First-principles data

SCAN predicts that the (110) facet of orthorhombic B₂NP (Pmc2₁, No. 26) (10.0 Å film) has a conduction band minimum below the vacuum level of 4.1 eV.